First-principles data

With DFT (PBE), we obtain for Ge6SSe2Te3 [C2] (+1% biaxial strain in the (001) plane) a volume of 26 Å³/atom.

Calculations on zincblende SnGe (at 4 GPa) with DFT (PBEsol) yield a volume of 27 Å³/atom.

With DFT-LDA, we obtain for Sn2HfGeSi2N8 [Pm] (-0.8% biaxial strain in the (001) plane) a volume of 13 Å³/atom.

With rev-vdW-DF2, we obtain for monoclinic Ge₄Se₃Te [Pm] a volume of 25 Å³/atom.

With vdW-DF2, we obtain for Tl2SbBi [P4/mmm] (at 6 GPa) a volume of 32 Å³/atom.

Calculations on tetragonal Hf₃ZrO₈ (hafnium zirconium oxide) [P4̄m2] with PET-OMat-S (machine-learned potential) yield a volume of 11 Å³/atom.

With DFT (PBEsol), we obtain for Pb2HfTiO6 [P4mm] (-1% uniaxial strain along [001]) a volume of 13 Å³/atom.

Calculations on monoclinic Cd₅S₃Se₂ [Cm] (+1.5% biaxial strain parallel to (001)) with Stillinger-Weber (force field) yield a volume of 26 Å³/atom.